[GW (G0W0 from HSE06)] BaPbZr2O6 (barium lead zirconium oxide) (Fm-3m, No. 225): calculated bandgap energy = 3.99 eV
[BEEF-vdW] Ta-Ni-Au compound TaNi2Au (Fmmm, No. 69): calculated bandgap energy = 0.00 eV
[DFT (LDA)] Au-Ag-Li-Cd compound Au4Ag2LiCd2 (Cm, No. 8): calculated bandgap energy = 0.00 eV
[HSE03] Pd-In compound Pd3In (Fmmm, No. 69): calculated bandgap energy = 0.00 eV
[DFT-HSE06] tin monoxide (Pmn21, No. 31): calculated bandgap energy = 2.06 eV [measured: SnO (P4/nmm): band gap = 0.7 eV (indirect, approximate)]
[HSE03] CsCl2 (C2/m), (010) surface, 4.7 Å film: calculated bandgap energy = 3.35 eV
[N12-SX] sodium peroxide (Cmce, No. 64), (110) surface plane, thickness t = 10.7 Å: calculated bandgap energy = 3.06 eV
[DFT-HSE06] tetraberyllium boride (P4/nmm, No. 129): calculated bandgap energy = 0.00 eV